Calculations on Cs2NaInBi2 (space group Ibam) with r2SCAN meta-GGA yield a calculated band gap E_g of 0.63 eV. Calculations on ErMnSi (space group Pnma) with r2SCAN meta-GGA yield a volume per atom of 18.5 A^3/atom. With r²SCAN+rVV10, we obtain for MgNi2Bi (space group P3) a volume per atom of 17.3 A^3/atom. Calculations on Nb3V2Mn7(102) surface (space group P4/mmm) with r2SCAN meta-GGA yield a surface energy per unit area of 2.17 J m⁻². With r²SCAN+U, we obtain for Fe2MoO6 (space group P21/c) a calculated band gap E_g of 2.57 eV. Calculations on GaVF3 (space group Imma) with r²SCAN+U yield a net magnetization of 0.00 μB/atom. Calculations on Mn4Rh3Pt (space group P4/mmm) with r2SCAN meta-GGA yield a mass per unit volume of 10.63 g/cc, a formation energy with respect to competing phases of 16 meV atom⁻¹, a cohesive energy E_c of 4.87 eV/atom and a density of states at the Fermi energy of 0.69 per eV per atom. Calculations on A-site-ordered perovskite BaLaCo2O6 (space group P4/mmm) with r2SCAN meta-GGA yield a volume per atom of 11.6 A^3/atom. With PBEsol+DMFT at 600 K, paramagnetic, we obtain for MgFe4O5 (space group P-1) (double counting: following, bands: pbesol, kelvin: 600) a paramagnetic bandgap E_g calculated with DMFT of 2.5 eV, a largest screened local moment along one axis from paramagnetic DMFT of 3.86 Bohr magnetons and a maximum DMFT instantaneous local moment √⟨m_z²⟩ of 3.88 Bohr magnetons. Calculations on Mg3MnRu3Sb3O20 (space group Cmm2) with r2SCAN meta-GGA yield a shear modulus μ of 102 GPa and a tensile modulus of 261 GPa. With r²SCAN+U, we obtain for MnCrOF2 (space group P1) a maximum local moment m_max of 4.24 Bohr magnetons, a magnetization of 0.00 T and an E(lowest non-FM order) − E(FM) of -132 meV per magnetic atom. Calculations on Li5Fe3O8 (space group C2) (double counting: following, bands: pbesol, kelvin: 600) with PBEsol+DMFT at 600 K, paramagnetic yield a paramagnetic bandgap E_g calculated with DMFT of 0.8 eV, a largest screened local moment along one axis from paramagnetic DMFT of 4.61 Bohr magnetons and a maximum DMFT instantaneous local moment √⟨m_z²⟩ of 4.64 Bohr magnetons. Calculations on In4As3P (space group P-43m) with HSE06 hybrid DFT yield a calculated minimum direct band gap of 0.66 eV. Calculations on BiAl2O5 (space group P21) with r²SCAN+rVV10 yield a ΔE_f of -2.39 eV/atom. With HSE06 hybrid DFT, we obtain for CeReCl7 (space group P42/mmc) a maximum local moment m_max of 1.82 Bohr magnetons and a magnetization of 0.00 T. In experiments on Fe3Si (Fm-3m), the band gap is 0 eV (metallic, no gap). Calculations on Fe3Si (space group Pm-3n) with PBEsol+DMFT at 600 K with a fixed double counting, paramagnetic yield a DMFT-calculated electronic gap of the paramagnet of 0.0 eV, a m*/m_DFT from DMFT of 3.31, a coefficient of the T-linear electronic heat capacity per formula unit in DMFT of 81.5 mJ/(mol K²), a maximum DMFT instantaneous local moment √⟨m_z²⟩ of 2.15 Bohr magnetons and a largest screened local moment along one axis from paramagnetic DMFT of 1.40 Bohr magnetons. Calculations on B2O2S (space group P63/m) with r²SCAN+rVV10 yield a volume per atom of 15.4 A^3/atom. Calculations on CaAg4O3 (space group Ima2) with r2SCAN meta-GGA yield a net magnetization of 0.00 μB/atom. When Ga2O3 (monoclinic, C2/m) is measured, the formation enthalpy is -1089.1 kJ/mol (298 K). Calculations on Ga2O3 (space group I4/m) with r2SCAN meta-GGA yield a ΔE_f of -1.92 eV/atom. With r2SCAN meta-GGA, we obtain for Mn3FePd4 (space group Cmmm) a net magnetization of 0.15 μB/atom. With r2SCAN meta-GGA, we obtain for Zr9CoPd8CuPb9 (space group I-4m2) (remark: the magnetic order is undecided) a net magnetization of 0.06 μB/atom. Calculations on CoGa4 (space group I4/mmm) with r2SCAN meta-GGA yield a volume per atom of 15.8 A^3/atom. Calculations on zavaritskite (BiOF) with the RPA on two polymorphs yield a RPA correction to the energy difference E − E_start of 0.0 meV atom⁻¹ and a RPA relative energy (starting structure as zero) of 0.0 meV atom⁻¹. With r²SCAN+U, we obtain for Ti2GeO5 (space group P21/c) a ΔE_f of -2.80 eV/atom. With r²SCAN+U, we obtain for NiCo3F12 (space group C2/c) a volume per atom of 11.6 A^3/atom. With r2SCAN meta-GGA, we obtain for LBO (LiB3O5) a bulk modulus B of 88 GPa. With r²SCAN+U, we obtain for CuCo2FeO5 (space group Cm) a volume per atom of 10.2 A^3/atom. Calculations on Y2Sc3P3 (space group C2/m) with r²SCAN+rVV10 (remark: the magnetic order is undecided) yield a net magnetization of 0.04 μB/atom. Calculations on Mo5S16 (space group P1) with r²SCAN+rVV10 yield a shear modulus μ of 17 GPa and a tensile modulus of 44 GPa. Calculations on Co2NbSn(213) surface (space group I4/mmm) with GGA-PBEsol yield a surface energy per unit area of 1.81 J m⁻². Calculations on CsInZr6F26 (space group P3m1) with r²SCAN+rVV10 yield a volume per atom of 14.9 A^3/atom. With r²SCAN+rVV10, we obtain for BiSnCl5 (space group P-1) a ΔE_f of -1.23 eV/atom.